Computed values

Compound & Case & Theory & Remark & Result \\
\hline
α-AlF3(01-12) at its sixfold site & reaction Al(NH3)2* + 3 F* → Al vacancy + AlF3(NH3)2(g) at a top Al atom (originally bonded to 6 F), 1.92 nm² cell & rev-vdW-DF2//r²SCAN+rVV10 & not checked against measurements; a state may be metastable & etch product desorption energy 4.11 eV \\
the reaction SiCl4* → SiCl3* + Cl* on Si-terminated NiSi2(111) precovered with 15.6 Ni per nm² & 1.15 nm² cell & rev-vdW-DF2 & this method missed its lab check on clean surfaces' barriers; DFT didn't follow the whole path; it binds differently on the clean surface & E$_{TS}$(covered) − E$_{TS}$(clean), both relative to the gas phase -0.78 eV \\